We ran PBEsol on BaCdF4 [Cmcm, orthorhombic] (remark: doubtful) and found that its hole mass (harmonic mean over directions) is 2.342 m_e.

When Al2B4N3P3 [C222, orthorhombic] is calculated with TM (remark: doubtful), the hole mass (harmonic mean over directions) is 0.580 m_e.

When NSSb [P21/c, monoclinic] is calculated with optB88-vdW, the hole mass (harmonic mean over directions) is 0.443 m_e.

When Br2CaCl2CsRb [I4mm, tetragonal] is calculated with mBEEF (remark: doubtful), the hole mass (harmonic mean over directions) is 2.701 m_e.

When Ba2GaO6Ta [Fm-3m, cubic] is calculated with HSE06 (remark: doubtful), the hole mass (harmonic mean over directions) is 1.267 m_e.

When LuN2O4Ti2Y [C2, monoclinic] is calculated with PBEsol, the hole mass (harmonic mean over directions) is 0.915 m_e and the highest zone-centre vibration of the computed cell is 868.9 cm⁻¹.

We ran PBEsol on Ca3HgTe6Zn2 [P3m1, trigonal] and found that its hole mass (harmonic mean over directions) is 0.209 m_e.

When Bi6Cd4O13 [Amm2, orthorhombic] is calculated with MS-PBEl, the hole mass (harmonic mean over directions) is 1.516 m_e.

We ran LDA on Ge5N8Si [Cc, monoclinic] (remark: doubtful) and found that its hole mass (harmonic mean over directions) is 1.494 m_e.

When BrIrTe [P3m1, trigonal] is calculated with r2SCAN+rVV10, the hole mass (harmonic mean over directions) is 0.930 m_e.

When Cs5CuSb2 [R-3m, rhombohedral] is calculated with PBEsol, the hole mass (harmonic mean over directions) is 0.760 m_e, the shear modulus (Hill average) is 5.05 GPa, the Young's modulus (Hill average) is 13.58 GPa, the elastic constant C11 is 26.46 GPa and the elastic constant C12 is 11.55 GPa.

When H3Na2Rb [Immm, orthorhombic] is calculated with LMBJ (remark: doubtful), the hole mass (harmonic mean over directions) is 3.175 m_e.

We ran MVS on RbHgAuS2 [Cmme] (remark: doubtful) and found that its hole mass (harmonic mean over directions) is 0.875 m_e.

We ran r2SCAN+D3(BJ) on Ga2Ge2O7 [C2/m, monoclinic] and found that its hole mass (harmonic mean over directions) is 1.844 m_e.

When AsLa2NbO8 [I-4m2, tetragonal] is calculated with r2SCAN+rVV10 (remark: doubtful), the hole mass (harmonic mean over directions) is 1.867 m_e.

We ran rMS-RPBEl on AgO6Y3 [P2/m, monoclinic] and found that its hole mass (harmonic mean over directions) is 2.052 m_e.

When Be3HgS3Se [R3m, rhombohedral] is calculated with PBEsol, the hole mass (harmonic mean over directions) is 0.634 m_e, the shear modulus (Hill average) is 41.80 GPa, the Young's modulus (Hill average) is 106.5 GPa, the elastic constant C11 is 128.1 GPa and the elastic constant C12 is 44.32 GPa.

We ran PBEsol on Al2NbO8P [Cmmm, orthorhombic] and found that its hole mass (harmonic mean over directions) is 1.845 m_e, its shear modulus (Hill average) is 142.0 GPa, its Young's modulus (Hill average) is 354.6 GPa, its Poisson's ratio (Hill average) is 0.249 and its longitudinal speed of sound in a polycrystal is 9.578 km/s.

We ran r2SCAN on Ga2PoS4 [I4/m, tetragonal] and found that its hole mass (harmonic mean over directions) is 0.953 m_e.

We ran PBEsol on Al5AsSb4 [R3m, rhombohedral] and found that its hole mass (harmonic mean over directions) is 0.185 m_e, its shear modulus (Hill average) is 30.29 GPa, its Young's modulus (Hill average) is 77.05 GPa, its elastic constant C11 is 101.4 GPa and its elastic constant C12 is 35.61 GPa.

When Cs4AuCl3 [Pm-3m] is calculated with r2SCAN, the hole mass (harmonic mean over directions) is 0.580 m_e and the highest zone-centre vibration of the computed cell is 99.33 cm⁻¹.

When AuC4N3 [Ima2, orthorhombic] is calculated with rVV10 (remark: doubtful: it relaxed to a cell whose proportions differ from the given one's by over 8%), the hole mass (harmonic mean over directions) is 1.654 m_e.

When ClHNa2O [P21/m, monoclinic] is calculated with r2SCAN+D3(BJ) (remark: doubtful), the hole mass (harmonic mean over directions) is 2.242 m_e.

When F7K3Mg2 [I4/mmm, tetragonal] is calculated with r2SCAN+D3(BJ)-ATM, the hole mass (harmonic mean over directions) is 3.501 m_e.